DFT results

Te at the I position (Te(I)) (3-fold site) in Eu1 I2 (Pbca) (1/16 substitution) was studied in PBEsol, where its substitution energy E_sub equals 1.2 eV.

Within PBEsol, Ru substituting for Mn in MnCo2Ge (Fm-3m) (1 in 8) is found to have a density of states N(E) averaged over approximately E_F ± 0.4 eV of 0.504 states/eV per atom, a spin polarisation in the vicinity of the Fermi level of 19.85 %, a total spin magnetic moment of the cell of 40.25 μ_B and a largest atomic spin magnetic moment of 3.041 μ_B.

Within HSE12s+SOC, the (1 0 0) facet of Al2 Ni2 Y1 (I4/mmm) (film thickness 5.9 Å) is found to have a WF of 4.0 eV.

Within HSE06, the (0 0 1) facet of baryte-type CsMnO4 (film thickness 4.0 Å) is found to have a mean distance to the closest neighbouring atom of 1.833 Å, a slab thickness between the outermost nuclei of 2.385 Å and a shortest interatomic contact of 1.577 Å.